At the r2SCAN meta-GGA level, a neutral N interstitial in Pt3Cu (space group C2/m) (36-atom cell) shows a maximum change in position of a host atom of 0.274 Å. At the r2SCAN meta-GGA level, the neutral Mg self-interstitial in rubidium magnesium iridium chloride RbMgIrCl₆ (space group No. 149) (27-atom simulation cell) shows a maximum change in position of a host atom of 1.138 Å. At the r2SCAN meta-GGA level, the neutral Zr vacancy (15-fold site) in zirconium iridium nitride Zr₃IrN (space group No. 63) (30-atom simulation cell) shows a maximum change in position of a host atom of 0.187 Å. At the r2SCAN meta-GGA level, neutral H in an interstitial position in SrFeO₂Cl (space group No. 12) (30-atom simulation cell) (remark: not the ground state) shows a maximum change in position of a host atom of 0.463 Å. At the r2SCAN meta-GGA level, neutral H in an interstitial position in Ti₂Hf₃C₃N₂ (space group No. 160) (40-atom simulation cell) shows a maximum change in position of a host atom of 0.149 Å. According to r2SCAN meta-GGA, the neutral I self-interstitial in cesium manganese iodide Cs₃MnI₅ (space group No. 140) (36-atom simulation cell) has a maximum change in position of a host atom of 1.700 Å. According to r2SCAN meta-GGA, neutral N in an interstitial position in Mg₃Pd₁₂Ga intermetallic (space group No. 123) (32-atom simulation cell) has a maximum change in position of a host atom of 0.116 Å. At the r2SCAN meta-GGA level, neutral O in an interstitial position in Ba₂CaAu intermetallic (space group No. 160) (28-atom simulation cell) shows a maximum change in position of a host atom of 0.311 Å. At the r2SCAN meta-GGA level, the neutral Rh self-interstitial in barium iridium rhodium oxide BaIrRhO₆ (space group No. 149) (27-atom simulation cell) shows a maximum change in position of a host atom of 0.340 Å. At the r2SCAN meta-GGA level, neutral O in an interstitial position in Ga₅AlAs₅Sb (space group No. 6) (24-atom simulation cell) shows a maximum change in position of a host atom of 0.528 Å. At the r2SCAN meta-GGA level, the neutral Mg self-interstitial in strontium magnesium iridium antimonide Sr₂MgIr₄Sb₃ (space group No. 115) (30-atom simulation cell) shows a maximum change in position of a host atom of 0.831 Å. According to r2SCAN meta-GGA, neutral F in an interstitial position in ruthenium silver bismuth oxide RuAgBi₂O₆ (space group No. 146) (30-atom simulation cell) has a maximum change in position of a host atom of 1.141 Å. At the DFT (PBEsol) level, the neutral Sb self-interstitial in calcium hafnium silver antimonide CaHfAg₂Sb₄ (space group No. 99) (32-atom simulation cell) shows a maximum change in position of a host atom of 1.648 Å. At the r2SCAN meta-GGA level, a neutral Ca interstitial in Ca2Rh3NiGa4 (space group P-4m2) (30-atom cell) shows a maximum change in position of a host atom of 1.229 Å. According to r2SCAN meta-GGA, a neutral F interstitial in 2H-AgNiO2 (space group P63/mmc) (32-atom cell) (remark: doubtful: the cells may differ in a second way, such as a distortion that only some of them made, so their differences needn't come from the stated change) has a maximum change in position of a host atom of 1.951 Å. At the r2SCAN meta-GGA level, the neutral As self-interstitial in Ga₂Al₂PAs₃ (space group No. 42) (40-atom simulation cell) shows a maximum change in position of a host atom of 1.159 Å. At the r2SCAN meta-GGA level, the neutral O vacancy (next to 1 Fe) in strontium ruthenium iron oxide Sr₄RuFeO₈ (space group No. 65) (28-atom simulation cell) shows a maximum change in position of a host atom of 0.239 Å. At the r2SCAN+D3(BJ) level, a neutral Sn interstitial in Sn3Ge2Se10 (space group P-1) (30-atom cell) shows a maximum change in position of a host atom of 0.377 Å. According to r2SCAN meta-GGA, the neutral Se self-interstitial in calcium lanthanum selenide CaLa₃Se₄ (space group No. 65) (32-atom simulation cell) has a maximum change in position of a host atom of 0.330 Å. At the r2SCAN meta-GGA level, the neutral Be self-interstitial in BeZn₆S₄Te₃ (space group No. 8) (28-atom simulation cell) shows a maximum change in position of a host atom of 2.001 Å. At the r2SCAN meta-GGA level, the neutral Ga self-interstitial in GaAl₂P₂Sb (space group No. 8) (54-atom simulation cell) shows a maximum change in position of a host atom of 0.162 Å. At the r2SCAN meta-GGA level, neutral O in an interstitial position in barium lanthanum palladium arsenide BaLaPd₂As₂ (space group No. 164) (24-atom simulation cell) shows a maximum change in position of a host atom of 0.263 Å. According to r2SCAN+D3(BJ), neutral H in an interstitial position in zirconium titanium selenide Zr₂TiSe₆ (space group No. 164) (36-atom simulation cell) has a maximum change in position of a host atom of 0.247 Å. According to r2SCAN meta-GGA, the neutral La self-interstitial in calcium lanthanum telluride CaLa₂Te₃ (space group No. 164) (24-atom simulation cell) has a maximum change in position of a host atom of 2.566 Å.